Simulation summary

*Ti(CH3)Cl3 + *SiI3 → *Ti(CH3)Cl2 + *SiClI3 on the mixed Si/Ti-terminated Ti5Si3(0001) surface
functional: r2SCAN+rVV10//rev-vdW-DF2
remark: this method puts whole depositions too far uphill; run without spin, with rev-vdW-DF2's change with spin added; the program warned about an electronic state; an adsorbed state has a lower form, perhaps behind a barrier; a pose with a barely broken bond is lower
ΔE of reaction with adsorbates at infinite separation: 1.79 eV

Si(100)-(2×1) with the dangling bond of every dimer atom saturated by one F, N atom (bonded to 2 C and Zr; one of 2 alike) of intact adsorbed ZrCp(NMe2)3, adsorption density 0.85 nm⁻²
functional: HSE06 ΔSCF on r2SCAN+rVV10 geometries
remark: not checked against measurements; at best metastable, as a reacted form is lower
N 1s chemical shift relative to N bonded to 2 C and Zr in gaseous cyclopentadienyltris(dimethylamido)zirconium, averaged over 3 such atoms: 0.64 eV

amorphous In-Zn oxide (In:Zn = 5:1), In atom (neighbours O at 2.09, 2.15, 2.21, 2.24, 2.26 and 2.45 Å; nearest metal In at 3.15 Å; 2.52 Å from the defect) at an O vacancy (charge +2; the missing O was bonded to 3 In; nearest metals In at 2.3 Å, In at 2.5 Å, In at 3.2 Å, In at 3.6 Å and In at 3.7 Å)
functional: HSE06 on r2SCAN geometries
remark: such values missed their lab check, which had only other elements; a learned potential made the glass; includes a lasting rearrangement of the glass
¹¹⁵In nuclear quadrupole coupling constant (C_Q): 339 MHz
EFG asymmetry parameter η: 0.16

aqueous-phase rupture of the Si-H bond of the Si model Si(SiH3)(OH)2-H by OH⁻ accompanied by N(CH3)4⁺, 1 M pre-complexed etchant, +3 explicit H2O, associative route
functional: ωB97M-V/SMD//B3LYP-D4
remark: this method missed its lab check; no saddle was found, so a constrained structure stands in for it
Gibbs free energy change at 25 °C from the separated reactants to transition state 1 (Si-O bond-forming step): 22.2 kJ mol⁻¹

SiH2I2 adsorbed on Ni/Si-terminated NiSi(111) precovered with 1.9 Me-amd per nm², 1.54 nm² cell, Me-amd: N,N'-dimethylacetamidinate
functional: r2SCAN+rVV10//rev-vdW-DF2
remark: the same calculation in rev-vdW-DF2 missed its lab check on clean surfaces; a pose with a barely broken bond is lower; an adsorbed state may be short-lived; it may split as it lands; the search may have missed a lower arrangement of the layer; the clean surface's cell may differ in width; it binds differently on the clean surface
change in adsorbate binding energy from the clean surface (positive = weakened, negative = strengthened): 0.08 eV

amorphous Ga-Zn oxide (Ga:Zn = 1:2), O atom (bonded to 1 Ga and 3 Zn; 3.12 Å from the defect) at an O vacancy holding two H (charge 0; as two H on metals; the missing O was bonded to 1 Ga and 3 Zn; nearest metals Ga at 1.8 Å, Zn at 2.1 Å, Zn at 2.2 Å, Zn at 3.1 Å and Zn at 3.2 Å)
functional: r2SCAN meta-GGA
remark: not checked against measurements; a learned potential made the glass; includes a lasting rearrangement of the glass; with the core hole its sign may differ
initial-state O 1s core-level shift (CLS) from the mean O binding energy in the defect-free film: 0.58 eV
defect-induced initial-state shift in the O 1s binding energy of the same atom: 0.18 eV

planar-constrained hexagonal h-AlN with 16.7% of the cations replaced by Fe, zero stress, one Al40Fe8N48 special quasirandom structure (SQS)
functional: r2SCAN+rVV10
remark: an electronic state is unsure
crystal volume per cation-sublattice site: 19.81 Å^3
lattice parameter ratio c/a: 1.253
total magnetization of the cell, spin only, initialized ferromagnetically: 38 μB

Al(CH3CH(CH2)CH3)(CH3O) adsorbed on Al-terminated D023-ZrAl3(110)
functional: RPBE//rev-vdW-DF2
remark: the same calculation in rev-vdW-DF2 missed its lab check
E_f (vs. Al(s), CH4(g), H2O(g), H2(g)): 2.83 eV

V_O migration along the (011) twin boundary of monoclinic HfO2, charge +2
functional: DD-PBE0
remark: the same calculation in r2SCAN missed its lab check; no finite-size charge correction; the two grains differ in potential
ΔE_m ([100]): 1.84 eV
in-plane migration barrier perpendicular to [100]: 1.89 eV
lowest-direction migration energy relative to bulk: 1.01 eV

a-In-Zn-O (cation ratio In:Zn = 2:1), In atom (bonded to 5 O at 2.05 to 2.25 Å), defect-free, melt-quenched sample 7
functional: r2SCAN with semicore states
remark: such values missed their lab check, which had only other elements; a learned potential made the glass
¹¹⁵In nuclear quadrupole coupling constant (C_Q): -205 MHz

Zn on Ga's site with added H near the interface of Si3N4 on the polar faces of GaN, 3.5 Å deep in GaN, interface 1, Ga-face (0001) GaN/Si3N4
functional: HSE06 hybrid DFT
remark: one site in one model; its depth differs with its charge; not checked against measurements
ΔE(passivation) with H2 molecules as the source or sink of atoms, for ε_F at midgap in GaN (negative values exothermic): -1.43 eV

Sn-doped GaAs (F-43m, 6.25% of As sites substituted, 1.4×10²¹ cm⁻³), non-SOC calculation, ordered array of neutral impurities, host at its undoped r2SCAN lattice constants
functional: r2SCAN meta-GGA
remark: the same calculation in HSE06 missed its lab check
doping-induced increase in optical bandgap: 0.407 eV

cubic wolfram (W) (space group Im-3m), [-111] step on the (211) surface, obtained from the unreconstructed stepped (523) surface with single-layer steps and 11.2 Å terraces
functional: GGA-PBEsol
remark: rough, as it depends on the slab's thickness; such dipoles came out smaller than the few measured ones
dipole moment per step-edge period μ_step (positive for a work function decrease): -0.034 D

bare (110)-oriented surface of rutile-structured TiO2, surface Ti atom (bonded to 5 O, and to N of the adsorbate; 1.0 Å below the adsorbate-free surface's top heavy atom) beside the adsorbed product of the step NH3 → NH2* + H* (NH3 dissociates at a bond to H), adsorption density 0.87 nm⁻²
functional: r2SCAN ΔSCF on r2SCAN+rVV10 geometries
remark: its calibration, in a metal, may not carry over; the product may have lower forms; less sure, as electrons probably drifted into a level that the hole pulls down; less sure for a transition metal in a compound
Ti 2p3/2 BE (vs. E_vac of the adsorbate-free surface, one-point calibration to experiment): 463.82 eV

hafnium in place of an tungsten atom in amorphous Ru46W28N26, averaged over sites
functional: r2SCAN meta-GGA
remark: a learned potential made the glass
net atomic charge of Hf from Bader analysis: 1.93 e
Bader atomic volume of Hf: 11.6 Å^3
magnetic moment of Hf: 0 μB
shortest interatomic distance from Hf: 2.09 Å

initially bare β-Si3N4(10-10), after adsorbing 6.0 H per nm², reaction H(g) → H(surface), 1.32 nm² cell
functional: rev-vdW-DF2//r2SCAN+rVV10
remark: not checked against measurements; a rebuilt layer, which a real surface needn't reach
mean energy change of the reaction on going from zero to this coverage: -3.96 eV

bare Ir(111), band of the symmetric Ru-C stretch of CH bonded to two C and Ru (one mode per cell) at the reacting site after the step Ru(EtCp)2 → C14H17Ru* + H* (Ru(EtCp)2 dissociates at a C-H bond of an ethyl's CH3), 1.0 nm² cell
functional: rev-vdW-DF2
remark: such values missed their lab check in r2SCAN+rVV10; the product may have lower forms
harmonic normal-mode frequency: 348 cm⁻¹

polar orthorhombic ZrO2 (No. 29) with 3.12% of the anions replaced by N and 1.56% of the O sites vacant to balance charge, (001) film strained -2% biaxially, Zr32O61N2 model cell, polarization reversed uniformly by way of the tetragonal structure
functional: HSE06 on r2SCAN+rVV10 geometries
computed VBM–CBM gap (at the transition state): 4.77 eV

Hf0.5Zr0.5O2 in the polar orthorhombic Pca2_1 phase, -1% biaxially strained (011) film, disorder represented by a single Hf16Zr16O64 SQS, concerted polarization flip along the tetragonal pathway
functional: r2SCAN meta-GGA
remark: the same calculation in r2SCAN+rVV10 missed its lab check; real films switch at far lower fields
homogeneous-switching coercive field from the path's steepest slope, forward: 13.6 MV/cm
backward intrinsic coercive field (maximum-slope estimate from the switching path): 14.3 MV/cm

a-Ga-Zn-O (cation ratio Ga:Zn = 2:1), O atom (of a hydroxyl; neighbours Ga at 1.85 Å (which has 4 O), Ga at 2.09 Å (5 O); H at 0.987 Å; 0.99 Å from the defect) at interstitial H (charge +1; as a hydroxyl; nearest metals Ga at 2.3 Å, Ga at 2.4 Å, Ga at 2.6 Å, Zn at 2.6 Å and Zn at 3.0 Å), spectral broadening 1 eV, measured ZnO peak used as the energy calibration standard
functional: LAK with a full core hole on r2SCAN geometries
remark: such values missed their lab check; a learned potential made the glass
E_onset (O K-edge, σ = 0.25 Mb): 533.43 eV
O K-edge XAS centroid (528–548 eV): 539.75 eV
position of the 1st of 3 absorption peaks at the O K edge: 534.9 eV
position of the 2nd of 3 oxygen K-edge absorption peaks: 537.9 eV
O K-edge XANES peak position (peak 3 of 3): 541.1 eV

wurtzite gallium mononitride, V_N-Sc_Ga, charge state +1
functional: r2SCAN meta-GGA
remark: the vacancy's electrons may be shared out unevenly
average partial charge from Bader analysis of 2 nitrogen atoms 3.7 Å away from the defect center: -1.60 e

cubic carbon (C) (space group Fd-3m), N_C-Be_C, charge -1, atom: C with 3 C at 1.51 Å and 1 Be at 1.64 Å, 1.6 Å from the defect
functional: r2SCAN ΔSCF
remark: such values missed their lab check; one k-point can split like atoms by about 0.3 eV
C 1s XPS chemical shift relative to the defect-free host: -3.35 eV
initial-state C 1s binding-energy shift with respect to the pristine crystal: -3.48 eV
final-state relaxation contribution to the C 1s BE shift from the perfect-lattice value: 0.13 eV

elementary step Al(CH3)3F* + * → Al(CH3)3* + F* on Pt(111)
functional: rev-vdW-DF2
TS Al···F distance (bond cleavage): 2.71 Å
magnitude of the TS imaginary frequency with the slab atoms held fixed: 137 cm⁻¹
Bader charge on the adsorbate in the transition state (net): 0.73 e
ZPE correction to E_a,fwd: -0.05 eV

splitting of adsorbed HCO into adsorbed CH and one oxygen adatom on Si-terminated Mo3Si(110) with silicon predeposited at an areal density of 17.7 atoms/nm², simulation cell of 1.35 nm² in the surface plane
functional: harmonic transition-state theory on optB88-vdW//rev-vdW-DF2
remark: the same calculation in rev-vdW-DF2 missed its lab check on clean surfaces' barriers; the surface itself rearranges; an adsorbed state may be short-lived; the search may have missed a lower arrangement of the layer
log10 of the reverse rate constant in s⁻¹ at 300 °C, per site at unit coverages: -6.5